Computed values

Q: What does WC give for tetragonal ordered Ba0.5Sr0.5PbO2 (space group P4/mmm) (remark: doubtful: it includes the strain energy of another functional's geometry)?
A: The enthalpy of mixing ΔH_mix from the Pm-3m end members Ba3SrO4 and Pb3SrO4 is -16.36 meV atom⁻¹.

Q: What does DFT (PBEsol) give for tetragonal SrPbBa2O4 (space group P4/mmm) (remark: doubtful: the cell and its end members may not have kept one structure)?
A: The enthalpy of mixing ΔH_mix from the Pm-3m end members Ba3SrO4 and Pb3SrO4 is -17.17 meV atom⁻¹.